DFT results

The etch step (*Si)2(*SiH)CH + HCl(g) → (*Si)2CH2 + *SiHCl (HCl breaking the C-Si dimer bond; C in place of the reacting Si atom) on Si(100)-(2×1), with one H on each dimer atom (1.18 nm² cell) was studied in transition-state theory on HSE06-D3(BJ)//r²SCAN+rVV10 with a CCSD(T) cluster correction (remark: r2SCAN+rVV10 missed its lab check on barriers), where its log₁₀ of the barrier-crossing rate (s⁻¹ per free site) from the gas phase at 25 °C and 1 Torr equals -26.0, its log₁₀ of the barrier-crossing rate (s⁻¹ per free site) from the gas phase at 250 °C and 1 Torr equals -13.5, its log₁₀ of the barrier-crossing rate (s⁻¹ per free site) from the gas phase at 600 °C and 1 Torr equals -6.7, its common logarithm of the rate coefficient in s⁻¹ for crossing the barrier from the adsorbed state at 25 °C equals -20.8, its common logarithm of the rate coefficient in s⁻¹ for crossing the barrier from the adsorbed state at 250 °C equals -6.7 and its common logarithm of the rate coefficient in s⁻¹ for crossing the barrier from the adsorbed state at 600 °C equals 0.8.